Calculated properties

Task: estimate the r2SCAN+rVV10 result for a (1 1 0)-oriented surface of Ni4PdSc5 [#123] (8.9 Å thick film) (remark: doubtful: it includes the strain energy of another functional's geometry).
Answer: surface energy per unit area 1.6 J/m2

Q: What does r2SCAN+rVV10 give for a (1 0 0)-oriented surface of AlNiRhY2 [#44] (8.2 Å thick film)?
A: The surface energy per unit area is 1.7 J/m2.

Task: estimate the DFT (r2SCAN) result for lead substituting for gallium in L21 GaPd2Sc (with 6.25% lead).
Answer: average DOS within approximately ±0.4 eV of the Fermi level 0.481 states/eV per atom

Task: estimate the PET-MAD-S 1.6 (machine-learned potential) result for RhRuBaP2 [#119].
Answer: K_0 86 GPa